First-principles data

Sr$_2$SnS$_3$ (No. 15) was studied in r²SCAN, where its mean distance from Sn to its 6 nearest neighbours equals 2.978 Å.
Pb4ZnSn3Se4Te4 (C2/m) was studied in r²SCAN, where its mean distance from Sn to its 6 nearest neighbours equals 3.086 Å and its mean distance from Zn to its 6 nearest neighbours equals 2.995 Å.